First-principles data

According to LAK on r²SCAN geometries, an In atom (neighbours O at 2.10, 2.17 and 2.28 Å; nearest metal Zn at 3.33 Å; 2.19 Å from the defect) with the most spin in its sphere at an O vacancy holding one H (charge 0; as H on metal; the missing O was bonded to 2 In and 1 Zn; nearest metals Zn at 1.9 Å, In at 2.2 Å, In at 2.2 Å, In at 3.2 Å and Zn at 3.2 Å) in amorphous InGaZnO4 of low density (5.53 g/cm³) (remark: not checked against measurements; a learned potential made the glass; it may ionize in a larger cell; the isotropic part lacks core polarization; this form is never the stable one in HSE06) has an isotropic ¹¹⁵In hyperfine coupling of 9100 MHz, a principal ¹¹⁵In hyperfine value (smallest in size) of 9015 MHz, a principal ¹¹⁵In hyperfine value (middle in size) of 9017 MHz and a principal ¹¹⁵In hyperfine value (largest in size) of 9267 MHz.